Q: What does rev-vdW-DF2 give for SiH3N(CH3)2(ads) on (Ni,Si)-terminated NiSi(111) with CH2CHCH2(ads) already present at 1.7 nm⁻² (supercell area of 1.16 nm²) (remark: an adsorbed state may be short-lived)?
A: The shortest bond from adsorbate N to surface Si is 2.01 Å, the shortest bond from adsorbate Si to surface Ni is 2.36 Å, the shortest bond from adsorbate Si to surface Si is 2.58 Å, the shortest bond from adsorbate H to surface Ni is 1.55 Å, the C-N bond length within the adsorbate is 1.49 Å and the N-Si bond length within the adsorbate is 1.96 Å.

Task: estimate the rev-vdW-DF2 result for SiClN(CH3)2 on tetragonal MoSi2(112) with Si termination.
Answer: shortest bond from adsorbate N to surface Si 1.98 Å, shortest bond from adsorbate Si to surface Si 2.30 Å, shortest bond from adsorbate Si to surface Mo 2.44 Å, C-N bond length within the adsorbate 1.49 Å, N-Si bond length within the adsorbate 1.87 Å and Si-Cl bond length within the adsorbate 2.10 Å

Task: estimate the rev-vdW-DF2 result for clean Si-Co-Si trilayer-terminated CoSi2(111) with adsorbed NH (molecularly adsorbed at 0.91 per nm²) (remark: a bond of the surface opens).
Answer: shortest bond from adsorbate N to surface Si 1.97 Å

Q: What does rev-vdW-DF2 give for CH3C(CH3)N adsorbed on Si-terminated NiSi2(111)?
A: The shortest bond from adsorbate N to surface Si is 1.71 Å, the C-C bond length within the adsorbate is 1.50 Å and the C-N bond length within the adsorbate is 1.28 Å.